DFT results

| crystal | space group | functional | result |
|---|---|---|---|
| Cu₅In₂S₇ | C2 | DFT-r2SCAN | shortest Cu–S bond length 2.26 angstrom; shortest In–S bond length 2.47 angstrom |
| Pb₃Sb₈S₁₅ | C2/c | r2SCAN+rVV10 | shortest Sb–S bond length 2.42 angstrom; shortest Pb–S bond length 2.82 angstrom |
| Bi₃MnSe₆ | R3 | r2SCAN+rVV10 | shortest Mn–Se bond length 2.59 angstrom; shortest Bi–Se bond length 2.82 angstrom |
| YbMgH₄ | Cmc2₁ | DFT-r2SCAN | shortest Mg–H bond length 1.87 angstrom; shortest Yb–H bond length 2.23 angstrom |
| Sr2NiZn4Ga3 | P-4m2 | DFT-r2SCAN | shortest Ni–Zn bond length 2.49 angstrom; shortest Zn–Ga bond length 2.49 angstrom; shortest Sr–Ga bond length 3.30 angstrom |
| La₂ZnAl | P4/mmm | DFT-r2SCAN | shortest La–Zn bond length 3.26 angstrom; shortest La–Al bond length 3.29 angstrom |
| Ba₅P₈ | C2/m | r2SCAN+rVV10 | smallest phosphorus–phosphorus separation d_min 2.18 angstrom; shortest Ba–P bond length 3.16 angstrom |
| HfCoRhCu | Pmmm | DFT-r2SCAN | shortest Hf–Co bond length 2.67 angstrom; shortest Rh–Cu bond length 2.67 angstrom |
| K₃TeF | Pm3̄m | r2SCAN+rVV10 | shortest K–F bond length 2.61 angstrom; shortest K–Te bond length 3.69 angstrom |
| NaSrLaF₆ | P3 | DFT-r2SCAN | shortest Na–F bond length 2.35 angstrom; shortest La–F bond length 2.41 angstrom; shortest Sr–F bond length 2.49 angstrom |
| Na₃BaSr₂Sb₂As | Amm2 | r2SCAN+rVV10 | shortest Na–As bond length 3.03 angstrom; shortest Na–Sb bond length 3.16 angstrom; shortest Sr–As bond length 3.26 angstrom; shortest Ba–As bond length 3.37 angstrom |
| VCr | Imma | DFT-r2SCAN | smallest chromium–chromium separation d_min 2.51 angstrom; shortest V–Cr bond length 2.52 angstrom |
| FeSnF₆·6H₂O | R3̄ | r2SCAN+U+rVV10 | shortest O–H bond length 0.97 angstrom; shortest H–F bond length 1.74 angstrom; shortest Sn–F bond length 1.97 angstrom; shortest Fe–O bond length 2.11 angstrom |
| Pd₁₂GaSn₃ | P4/mmm | DFT-r2SCAN | shortest Pd–Ga bond length 2.73 angstrom; smallest palladium–palladium separation d_min 2.73 angstrom; shortest Pd–Sn bond length 2.81 angstrom |
| quadruple perovskite PrCu₃Fe₄O₁₂ | - | r2SCAN+U | shortest Cu–O bond length 1.87 angstrom; shortest Fe–O bond length 2.00 angstrom; shortest Pr–O bond length 2.62 angstrom |
| TaMo₃ | Cmmm | DFT-r2SCAN | smallest molybdenum–molybdenum separation d_min 2.73 angstrom; shortest Ta–Mo bond length 2.76 angstrom |
| SrAm2Ti2O7 | I4/mmm | r2SCAN+U | shortest Ti–O bond length 1.96 angstrom; shortest Am–O bond length 2.38 angstrom; shortest Sr–O bond length 2.77 angstrom |
| HfZr₃Ir₂ | Pmc2₁ | DFT-r2SCAN | shortest Hf–Ir bond length 2.64 angstrom; shortest Zr–Ir bond length 2.65 angstrom |
| BaHfP₂ | R3̄m | DFT-r2SCAN | shortest Hf–P bond length 2.69 angstrom; shortest Ba–P bond length 3.18 angstrom |
| La₄NiZn₃ | P4/mmm | DFT-r2SCAN | shortest La–Ni bond length 3.10 angstrom; shortest La–Zn bond length 3.22 angstrom |
| ScZnSi | P6₃/mmc | DFT-r2SCAN | shortest Zn–Si bond length 2.38 angstrom; shortest Sc–Zn bond length 2.78 angstrom; shortest Sc–Si bond length 2.86 angstrom |
| Mg₂Au₄Sn | C2/m | DFT-r2SCAN | shortest Mg–Au bond length 2.78 angstrom; smallest gold–gold separation d_min 2.84 angstrom; shortest Au–Sn bond length 2.90 angstrom |
| Ba₈RhPt₃ | R3̄m | r2SCAN+rVV10 | shortest Ba–Rh bond length 3.05 angstrom; shortest Ba–Pt bond length 3.10 angstrom |
| Ti₃RuIr₂ | P4/mmm | DFT-r2SCAN | shortest Ti–Ru bond length 2.63 angstrom; shortest Ti–Ir bond length 2.67 angstrom |
| Ti2V4Ga3C3 | C2/c | DFT-r2SCAN | shortest V–C bond length 2.01 angstrom; shortest Ti–C bond length 2.11 angstrom; shortest V–Ga bond length 2.71 angstrom |
| Cs₂NaRuCl₆ | P3̄m1 | r2SCAN+rVV10 | shortest Ru–Cl bond length 2.39 angstrom; shortest Na–Cl bond length 2.67 angstrom; shortest Cs–Cl bond length 3.57 angstrom |
| LaNiPuO₆ | P3̄1c | r2SCAN+U | shortest Pu–O bond length 2.00 angstrom; shortest Ni–O bond length 2.07 angstrom; shortest La–O bond length 2.43 angstrom |
| LiCa₂NSe | P4/mmm | DFT-r2SCAN | shortest Li–N bond length 2.00 angstrom; shortest Ca–N bond length 2.40 angstrom; shortest Ca–Se bond length 3.13 angstrom |
| Sc₃TiSn₂C₂ | P3m1 | DFT-r2SCAN | shortest Ti–C bond length 2.18 angstrom; shortest Sc–C bond length 2.27 angstrom; shortest Ti–Sn bond length 2.99 angstrom; shortest Sc–Sn bond length 3.12 angstrom |
| Cs₄Pr₃BiS₈ | R3̄m | r2SCAN+rVV10 | shortest Bi–S bond length 2.87 angstrom; shortest Pr–S bond length 2.88 angstrom; shortest Cs–S bond length 3.48 angstrom |
| Ta₄Sn | C2/m | DFT-r2SCAN | smallest tantalum–tantalum separation d_min 2.76 angstrom; shortest Ta–Sn bond length 2.92 angstrom |
| Li₂CoCrS₄ | C2/m | DFT-r2SCAN | shortest Co–S bond length 2.31 angstrom; shortest Cr–S bond length 2.39 angstrom; shortest Li–S bond length 2.50 angstrom |